## threefold-coordinated (sp²) amorphous BN, one Ar atom, one amorphous cell, at its B9N9 ring bottleneck, nearest atom 2.13 Å from the center in the gas-free matrix, minimum penetrant–matrix distance Ar–N 2.53 Å
rev-vdW-DF2 on r²SCAN+rVV10 geometries results
remark: not checked against measurements; the glass is a bond-switching model; bonds of the glass change
permeation energy barrier ΔE_perm (top of the easiest pathway through the glass, with the free gas as zero): 1.52 eV

## amorphous multicomponent oxide with In, Ga and Zn cations in a mole ratio of 5:1:6, O atom (bonded to 4 Zn; 3.45 Å from the defect) at interstitial H (charge -1; as a hydroxyl; nearest metals Zn at 2.3 Å, In at 2.6 Å, In at 2.8 Å, Zn at 2.9 Å and In at 2.9 Å)
r2SCAN results
remark: not checked against measurements; a learned potential made the glass; it may ionize in a larger cell; metals trap two of the electrons, and in HSE06 such forms are almost never as stable as charge +1; without the cell's charged background, about 0.2 eV higher per unit of positive charge; with the core hole its sign may differ
O 1s binding energy shift without final-state effects, relative to the O average in the defect-free film: 0.08 eV
change in the atom's initial-state O 1s binding energy on introducing the defect: -0.01 eV

## WCl6 adsorbate on non-crystalline HfO2 with an areal density of 6.7 OH groups per nm², coverage 0.84 per nm², reacted: split into WCl5 (on Hf and O) and Cl (on Hf), 1 W-Cl bond opened
rev-vdW-DF2//r²SCAN+rVV10 results
remark: not checked against measurements; one small patch, and a learned potential made the glass; other products may be lower
reactive adsorption energy relative to the gas-phase molecule (negative = exothermic): -2.44 eV

## amorphous multicomponent oxide with In, Ga and Zn cations in a mole ratio of 4:1:1, O atom (bonded to 2 In, 1 Ga and 1 Zn; 3.04 Å from the defect) at an O vacancy holding two H (charge +2; as one H on metal and a hydroxyl; the missing O was bonded to 2 In, 1 Ga and 1 Zn; nearest metals In at 1.6 Å, Ga at 2.4 Å, In at 2.5 Å, Zn at 2.8 Å and In at 3.7 Å)
HSE06 on r²SCAN geometries results
remark: such values missed their lab check; a learned potential made the glass; the sign means little, as η is near 1
¹⁷O C_Q: 2.07 MHz